{"formula": "Rb4HfTe4", "sg": "I-42m", "xc": "r2SCAN", "directionally averaged hole effective mass (harmonic mean) [m0]": 2.228}